MACE-MPA-0 (machine-learned potential) gives NiPd5Ge3 in Amm2 ([010] axis strained by +3.6%, remaining dimensions unchanged) an energy relative to the unstrained cell of 12.01 meV/atom and a uniaxial stress, positive in tension of 6.736 GPa.

rev-vdW-DF2 predicts that Sn4P3 in R-3m has a volume of 24.9 Å³/atom.

GFN1-xTB (tight binding) predicts that B2NP in P-4m2 has a volume of 8.9 Å³/atom.

PET-OMAD-S (machine-learned potential) predicts that W2NbCN2 in P-6m2 (uniaxially strained by +2.4% along [0001]) has a volume of 10.5 Å³/atom.

PBE+D3(BJ) predicts that TiSeTe in P-6m2 has a volume of 23.3 Å³/atom.

DFT-PBE predicts that Al3GaZn2O8 in Cm (+1.5% isotropic strain within the (001) plane) (remark: doubtful) has a hole mass (harmonic mean over directions) of 1.417 m_e.

DFT-PBEsol gives AlInPSb in P3m1 a formation energy of -0.18 eV/atom.

DFT-r2SCAN gives CaMnFeP2 in I-4m2 a density of states within about 0.2 eV of the Fermi level of 0.799 states/eV per atom.

r2SCAN+rVV10 gives Ga3PSb2 in C222 (remark: doubtful: it includes the strain energy of another functional's geometry) a formation energy of -0.24 eV/atom.

PBE+D3 predicts that In4TeSeS2 in P3m1 (remark: doubtful: it includes the strain energy of another functional's geometry) has a formation energy of -0.52 eV/atom.

DFT-PBEsol predicts that V2WNb2C5 in R-3m (-1% biaxial strain in the (0001) plane) has a strain normal to the (0001) plane of 0.920 %.

DFT-PBEsol gives Al3InSc4N8 in C2/m a mean electron effective mass of 0.47 m_e.

DFT-PBE predicts that Mo6C5 in C2/m has a shortest distance from C to its first shell of neighbours of 1.995 Å and a longest distance from C to its first shell of neighbours of 2.236 Å.

DFT-PBE predicts that ordered Ga0.5Al0.5Sb in C2/m (remark: without LO-TO splitting) has a highest zone-center phonon frequency of 247 cm-1.

MACE-MPA-0 (machine-learned potential) gives AlInCu2O4 in P-3m1 a shear modulus (Hill average) of 42.73 GPa, a Young's modulus (Hill average) of 115.5 GPa, an elastic constant C11 of 172.8 GPa, an elastic constant C12 of 81.48 GPa, an elastic constant C13 of 87.91 GPa and an elastic constant C33 of 378.4 GPa.

DFT (LDA) gives MnPt2Se3 in P-3m1 (lattice fixed to that of Pt2HgSe3) a mean distance to the nearest neighbour of 2.517 Å and a mean distance from the Mn site to its 6 nearest neighbours of 2.838 Å.